Simulation summary

[DD-r2SCAN] monoclinic HfO2 (P21/c), Sc on Hf's site next to interstitial Cu, net spin 0 μB at charge 0 and 1 μB at charge -1, in a metastable form at charge 0 (remark: one charge is never the lowest (negative U)): mass-weighted displacement ΔQ between charge states 0 and -1 = 3.11 amu^½ Å, largest shift in atomic position between the relaxed 0 and -1 charge states = 0.19 Å
[DFT (r2SCAN)] diamond (carbon), substitutional magnesium (Mg(C)), net spin moment: 3 μB for charge +1, 2 μB for charge 0: mass-weighted displacement ΔQ between charge states +1 and 0 = 0.33 amu^½ Å, largest shift in atomic position between the relaxed +1 and 0 charge states = 0.04 Å